According to DFT (r2SCAN), a (1 0 1) slab of L10 PdZn (17.7 Å slab) (remark: doubtful: it includes the strain energy of another functional's geometry) has a surface energy per unit area of 1.4 J m⁻².

According to DFT-PBE, a (0001) slab of hexagonal Mo₃Sn [P6₃/mmc, hexagonal] (7.0 Å slab) has a DOS within ~0.2 eV of EF of 0.631 states/eV per atom.

At the AM05 level, Sn substituting for Mn in beta-MnO2 [P42/mnm] (1 in 8) (remark: doubtful: it includes the strain energy of another functional's geometry) shows a substitution energy of 0.8 eV.

According to DFT (r2SCAN), neutral oxygen in an interstitial position (Oᵢ) in trigonal tantalum mononitride (TaN) [P3̄m1, trigonal] (36-atom cell, N-rich growth conditions) has an E_form of 1.1 eV.